DFT results

bixbyite In2O3 (Ia-3), C on O's site next to Ge on In's site, in its lowest form at each charge / r²SCAN (remark: not checked against measurements) / lowest principal value of the elastic dipole (positive if it expands the crystal) (charge +3, Fermi level at the valence band top): 0.8 eV / middle principal value of the elastic dipole (positive if it expands the crystal) (charge +3, Fermi level at the valence band top): 13.0 eV / highest principal value of the elastic dipole (positive if it expands the crystal) (charge +3, Fermi level at the valence band top): 19.0 eV
α-quartz SiO₂, K interstitial paired with C replacing O (Kᵢ–C_O), charge +1, spin 1, about C1 symmetry, nucleus: Si with 3 O at 1.59 to 1.63 Å and 1 C at 1.82 Å, 1.82 Å from the atom with the most spin / PBEsol on HSE06 geometries / net spin on the atom (in its Voronoi cell): 0.039 electrons
amorphous ternary oxide containing indium and zinc in a mole ratio of 2 to 1, Zn atom (bonded to 4 O; 3.95 Å from the defect) at an O vacancy holding two H (charge +2; as one H on metal and a hydroxyl; the missing O was bonded to 2 In and 2 Zn; nearest metals Zn at 2.2 Å, In at 2.2 Å, Zn at 2.3 Å, In at 2.6 Å and In at 2.9 Å) / HSE06 on r2SCAN geometries (remark: such values missed their lab check; a learned potential made the glass; includes a lasting rearrangement of the glass) / quadrupole coupling C_Q of ⁶⁷Zn: 19.5 MHz
a-TiO₂, one triplet O2 molecule, one cell's bottleneck site, center-to-nearest-atom distance 1.75 Å in the unperturbed glass, closest contact pair O/O at 2.00 Å, evaluated at the saddle point / r2SCAN+rVV10 (remark: a learned potential made the glass; bonds of the glass change; the search can miss sites where the gas takes an electron or reacts; what the saddle joins is unconfirmed; the gas is partly an ion, which semilocal DFT favours; some of the gas's spin passes to the glass; a lower path may be missing; the top is approximate, as no saddle converged) / Bader charge of the molecule: -0.37 e / share of the free molecule's spin that stays on it: 0.74 / bond length in the molecule: 1.260 Å / largest displacement of an atom of the glass: 1.23 Å / strain energy of the glass: 2.40 eV
exchange reaction TaF₅(g) + BBr₃(g) → TaBrF₄(g) + BBr₂F(g) / PW6B95-D3(BJ)//ωB97X-D3(BJ) (remark: not checked against measurements; part of the path wasn't followed, so the barrier may be higher) / transition-state enthalpy at 298 K (relative to the separated reactants, singlet path): -8.2 kJ/mol
bare θ-TaN(0001), ending in Ta, surface Ta atom (bonded to H and 3 N; level with the adsorbate-free surface's top heavy atom; one of 2 alike) beside reacted EtSH (split into C2H5 (on Ta), S (on Ta) and H (on Ta)), coverage 1.12 per nm² / r2SCAN ΔSCF on r2SCAN+rVV10 geometries (remark: its lab check passed, but had no case like this; the surface is metastable, as it has a lower form; its calibration, in a metal, may not carry over; other products may be lower) / core-level Ta 4f7/2 binding energy (from the Fermi level, calibrated to one measured line): 22.72 eV
gas-phase reaction of YCl₃ with (CH₃)₃CNH₂ to form Y((CH₃)₃CNH)Cl₂ by proton transfer and HCl elimination / collision-limit rate theory on ωB97M-V//ωB97X-D3(BJ) (remark: this method missed its lab check on rates; no saddle was found, and the real rate may be far lower; the pair may be trapped as a complex) / log10 of an upper bound on the reaction probability per collision (100 °C, high-pressure limit): -15.9 / log10 of an upper bound on the reaction probability per collision (200 °C, high-pressure limit): -12.7 / log10 of an upper bound on the reaction probability per collision (300 °C, high-pressure limit): -10.6 / log10 of an upper bound on the reaction probability per collision (400 °C, high-pressure limit): -9.2
MoF* dissociation to Mo* + F* on F-precovered (5.9 nm⁻²) Si-terminated Mo₃Si(110), supercell area of 1.35 nm² / RPBE//rev-vdW-DF2 (remark: the layer rearranges into a higher form than its reference, and a lower one may exist; the barrier may be too high, as the path starts above the reactants' lowest state) / activation barrier from the adsorbed reactant: 1.31 eV
Al1 N1, N self-interstitial paired with Y replacing Al (Nᵢ–Y_Al), minimum-energy configuration at every charge state / r²SCAN (remark: not checked against measurements) / lowest principal value of the elastic dipole (positive if it expands the crystal) (charge 0): 17.2 eV / middle principal value of the elastic dipole (positive if it expands the crystal) (charge 0): 34.4 eV / highest principal value of the elastic dipole (positive if it expands the crystal) (charge 0): 36.6 eV
bilayer of GaSe-type Ga2SSe (S-Ga-Ga-Se from the bottom) on PtSe2 sliding from AbC AccA to AbC BaaB stacking, sites labeled bottom to top, uppercase for anions and lowercase for cations, strained to the same lattice parameter / rev-vdW-DF2 (remark: not checked against measurements) / lattice constant: 3.702 Å / change in the electrostatic potential step (vacuum above minus below): -94.5 mV / switchable 2D polarization (half the magnitude of the change in the vertical dipole per area): 0.418 pC/m
RuO2 (P42/mnm), B trapped at a vacancy of Ru, B next to 3 O, including the vacancy's formation, B taken from α-rhombohedral B, removed Ru referred to the pure element / r2SCAN+rVV10 on rescaled r2SCAN geometries (remark: not checked against measurements; run without spin, though r2SCAN would give the crystal moments) / solution energy (without zero-point energy): -1.07 eV
Si(100)-2×1 with both atoms of every dimer capped by a single H, reaction Si-H* + Ni(acac)2 → Si-Ni(acac)* + Hacac (ligand exchange on a hydrogen-ended surface), 1.18 nm² supercell / HSE06-D3(BJ)//r2SCAN+rVV10 with a ωB97M-V cluster correction (remark: not checked against measurements; a structure isn't fully relaxed; crowded by its periodic images; its electronic state is in doubt) / transition-state energy (relative to the separated reactants): 0.82 eV
gas-phase ligand exchange Ir(Me-amd)(CO)2 + SiH2Cl2 → IrCl(CO)2 + SiH2ClN(C(CH3)(NCH3))(CH3), Me-amd: N,N'-dimethylacetamidinate / transition-state theory with Eckart tunneling on ωB97M-V//ωB97X-D3(BJ) (remark: not checked against measurements) / log10 of the rate constant in cm³ molecule⁻¹ s⁻¹ (100 °C, high-pressure limit): -22.1 / log10 of the rate constant in cm³ molecule⁻¹ s⁻¹ (200 °C, high-pressure limit): -20.9 / log10 of the rate constant in cm³ molecule⁻¹ s⁻¹ (300 °C, high-pressure limit): -20.1 / log10 of the rate constant in cm³ molecule⁻¹ s⁻¹ (400 °C, high-pressure limit): -19.5
SiH₂Cl₂(ads) on NbSi₂(101̄2) (Si-term., 3.9 N(CH₃)₂/nm² preadsorbed), supercell area of 1.53 nm² / optB88-vdW//rev-vdW-DF2 (remark: a rough estimate, and no saddle; the path's top lies elsewhere) / energy to press the molecule through the layer, relative to the gas: 0.16 eV
ordinary Si-Si bond in the interfacial region of SiO₂ on relaxed Si₀.₂₅Ge₀.₇₅(001), 0.7 Å into the Si0.25Ge0.75 from interface 2, total charge 0, reaction: Si-Si + H2O → Si-OH + H-Si / r²SCAN (remark: one path at one site in one model; the bonds that change differ from those named; the reactants have a lower arrangement; only H's modes are counted; not checked against measurements) / zero-point correction to the forward barrier (with hydrogen): -0.178 eV / zero-point correction to the forward barrier (with deuterium): -0.126 eV / zero-point correction to the reverse barrier (with hydrogen): -0.064 eV / zero-point correction to the reverse barrier (with deuterium): -0.045 eV / zero-point correction to the reaction energy (with hydrogen): -0.114 eV / zero-point correction to the reaction energy (with deuterium): -0.081 eV
an O vacancy with added H near the interface of Al2O3 on As-terminated GaAs(001), 1.8 Å into the amorphous Al2O3 from interface 1, the upper As-terminated (001) face of GaAs against Al2O3 / r²SCAN (remark: one site in one model; not checked against measurements) / passivation reaction energy (negative if exothermic) exchanging atoms with H2 molecules (Fermi level at mid-gap of GaAs): -0.32 eV
Cl-covered Pd(111) at a coverage of 11.4 Cl atoms/nm², starting from the clean surface, removal of one surface atom as PdCl2(g), 0.79 nm² supercell / RPBE//r2SCAN+rVV10 (remark: not checked against measurements; a rebuilt layer, which a real surface needn't reach; an upper bound; its electronic state is in doubt; r2SCAN+rVV10's magnetism here may be an artefact) / removal energy (at the easiest site found, with any ligands taken from the surface): 1.45 eV
a single O adatom on monolayer 1T-PtS2 / transition-state theory on r2SCAN+rVV10 (remark: this method missed its lab check on barriers; the prefactor is assumed, and may be tenfold off) / rate per path of hopping in the easiest direction (25 °C): 6.9e-30 s⁻¹ / rate per path of hopping in the easiest direction (100 °C): 2.3e-21 s⁻¹ / rate per path of hopping in the easiest direction (250 °C): 1.3e-11 s⁻¹ / rate per path of hopping in the easiest direction (400 °C): 3.7e-06 s⁻¹
gas-phase protolysis ScCp2Cl + HCOOH → Sc(HCOO)Cp2 + HCl / ωB97X-D3(BJ) / Sc-Cl distance (reacting bond in the first reactant): 2.37 Å / Sc-Cl Mayer bond order (reacting bond in the first reactant): 1.00 / Hirshfeld charge on the Sc in the first reactant: 0.44 e / H-O distance (reacting bond in the second reactant): 0.97 Å / H-O Mayer bond order (reacting bond in the second reactant): 0.95
Pt(cod)* → Pt* + cod* on Pt(111), cod: 1,5-cyclooctadiene / RPBE//rev-vdW-DF2 (remark: this method puts whole depositions too far uphill) / reaction energy (each species adsorbed separately): 1.89 eV
N1 Zr1 (Fm3̄m, cubic), sheared along [001] on (110), cell otherwise free to relax / r²SCAN / distance between the Zr-N neighbours that the load stretches most (at 0% shear strain): 2.293 Å / distance between the Zr-N neighbours that the load stretches most (at 1.4% shear strain): 2.293 Å / distance between the Zr-N neighbours that the load stretches most (at 3.5% shear strain): 2.294 Å / distance between the Zr-N neighbours that the load stretches most (at 7% shear strain): 2.296 Å / distance between the Zr-N neighbours that the load stretches most (at 10.5% shear strain): 2.299 Å / distance between the Zr-N neighbours that the load stretches most (at 14% shear strain): 2.304 Å
pristine Rh(111) slab, band of the skeletal bend at C bonded to Ni and O (mixed with the skeletal bend at Ni bonded to three C and three Rh; 2 modes per cell) at the reacting site after the step Ni(CO)4 → Ni(CO)3* + CO*, 1.0 nm² surface cell / r2SCAN+rVV10 (remark: the product may have lower forms) / share of the named motion in the band: 38 %
gaseous La(SiMe3)Cl2, name: dichloro(trimethylsilyl)lanthanum / PBE0-D3(BJ)//ωB97X-D3(BJ) (remark: not checked against measurements) / vertical ionization energy: 7.52 eV / adiabatic ionization energy: 6.73 eV / vertical electron affinity: 0.81 eV / adiabatic electron affinity (the anion is rearranged): 1.25 eV / anion vertical detachment energy (the anion is rearranged): 1.52 eV
amorphous ternary oxide containing indium and gallium in a mole ratio of 3 to 1, In atom (bonded to 6 O; to 5 O without the defect; 2.49 Å from the defect) at two interstitial H from a split H2 (charge 0; as one H on metal and a hydroxyl; the metals nearest to either H are In at 1.9 Å, In at 2.4 Å, Ga at 2.4 Å, In at 2.5 Å and In at 2.9 Å) / r²SCAN (remark: such values missed their lab check, which had only other elements; a learned potential made the glass) / quadrupole coupling C_Q of ¹¹⁵In: -151 MHz / field-gradient asymmetry η: 0.66